Calculated properties

hybrid DFT (HSE06) predicts that MnCo6P4 (P-6m2) has an electronic density of states near the Fermi level (within about 0.4 eV) of 0.228 states/eV per atom, a spin polarisation in the vicinity of the Fermi level of 40.19 % and a highest spin magnetic moment among all atomic sites of 4.250 μ_B.
hybrid DFT (HSE06) gives Y2Pt3PdGa4 (C222) an electronic density of states near the Fermi level (within about 0.4 eV) of 0.415 states/eV per atom.
DFT (PBEsol) gives Ru on the Mo site in WC-type molybdenum monocarbide (on 1 of 18 sublattice sites) an electronic density of states near the Fermi level (within about 0.4 eV) of 0.210 states/eV per atom.
r2SCAN+rVV10 predicts that Ru5CuAl6 (Immm) has an electronic density of states near the Fermi level (within about 0.4 eV) of 0.492 states/eV per atom.
hybrid DFT (HSE06) gives Se substituting for O in CuRh2O4 (I41/amd) (1 in 16) an electronic density of states near the Fermi level (within about 0.4 eV) of 0.046 states/eV per atom, a spin polarisation in the vicinity of the Fermi level of -46.75 %, a total spin magnetic moment of the cell of 4 μ_B and a highest spin magnetic moment among all atomic sites of 0.723 μ_B.
vdW-DF2 gives CrPd5P (P4/mmm) an electronic density of states near the Fermi level (within about 0.4 eV) of 0.802 states/eV per atom, a spin polarisation in the vicinity of the Fermi level of 63.98 % and a highest spin magnetic moment among all atomic sites of 3.395 μ_B.
GFN1-xTB (tight binding) predicts that a neutral C vacancy defect (next to 3 C) in GeSiC3 (Cm) (supercell size: 50 atoms) has an electronic density of states near the Fermi level (within about 0.4 eV) of 0.169 states/eV per atom.
DFT (r2SCAN) predicts that Pd12TeSeS2 (Imm2) (remark: doubtful: it relaxed to a cell whose proportions differ from the given one's by over 8%) has an electronic density of states near the Fermi level (within about 0.4 eV) of 0.504 states/eV per atom, a Voigt–Reuss–Hill shear modulus of 12.76 GPa, a VRH-averaged elastic modulus E of 36.85 GPa, a maximum phonon frequency at Γ (simulation cell) of 356.0 cm^-1, a ΔE_mix vs. Amm2 Pd6SeS and Amm2 Pd6TeS of 0.455 meV/atom and a polycrystalline Poisson's ratio ν (Hill average) of 0.444.
hybrid DFT (HSE06) predicts that Pd on the Ag site in L12 Ag3In (on 1 of 24 sublattice sites) (remark: doubtful) has an electronic density of states near the Fermi level (within about 0.4 eV) of 0.283 states/eV per atom.
hybrid DFT (HSE06) gives TiPtCu2 (P21/m) an electronic density of states near the Fermi level (within about 0.4 eV) of 0.385 states/eV per atom.
hybrid DFT (HSE06) predicts that Zr on the Hf site in Hf2WCr3 (R-3m) (12.5% Zr substitution) has an electronic density of states near the Fermi level (within about 0.4 eV) of 0.444 states/eV per atom.
r2SCAN+SOC gives Mg substituting for In in PtIn2 (Fm-3m) (1 in 16) an electronic density of states near the Fermi level (within about 0.4 eV) of 0.396 states/eV per atom.